First-principles data

We ran r2SCAN on tetragonal Ba5Bi2O2 in P4/mmm and found that its calculated density is 6.08 g/cm^3, its E_compound − E_competing phases is 38 meV/atom and its cohesion energy is 4.17 eV atom⁻¹.
We ran r2SCAN on orthorhombic K3Pd2O4 in Cmcm (remark: the magnetic order is undecided) and found that its maximum atomic magnetic moment μ_max is 0.24 Bohr magnetons, its magnetization is 0.07 T, its Fermi-level spin polarization magnitude is 100 % and its energy change from FM to the most stable non-FM ordering is 1 meV per magnetic atom.